Au3Ba2Ga in Pmm2 was studied in BLYP, where its volume equals 30.3 A^3/atom.